Calculated properties

Q: What does r2SCAN give for the point defect B$_{\mathrm{i}}$ in W (tungsten) in Im$\bar{3}$m (remark: not checked against measurements)?
A: The formation energy relative to that of B's most stable site is 0.00 eV.